Simulation summary

Task: estimate the a mean-field microkinetic model on RPBE//rev-vdW-DF2 (worse than guessing on published processes) result for thermal ALD of Ir on Ir(111) using Ir(Me-amd)(CO)2 and Si2H6 (doses: 10 Pa for 2 s then 100 Pa for 10 s, with 5 s purges, Me-amd: N,N'-dimethylacetamidinate) (remark: this model missed its lab check; the model has no sink for the precursor's carbon, so any that stays limits growth; no growth of Ir, with solid Ir3Si4 favoured; that may be false, as this functional puts deposition too far uphill; not yet steady).
Answer: net Ir growth per cycle (100 °C) 0.0081 atoms/nm²